Simulation summary

With rev-vdW-DF2, we obtain for the reaction Zr(cyclo[CCHCHCHCH])* → Zr* + cyclo[CCHCHCHCH]* on Si-terminated ZrSi2(021) (axes c < a < b) a Zr-C distance in the transition state (breaking bond) of 2.67 Å, a magnitude of the transition state's imaginary frequency (rigid slab) of 141 cm-1, a net Bader charge on the adsorbate in the transition state of -0.02 e and a zero-point correction to the forward barrier of -0.05 eV.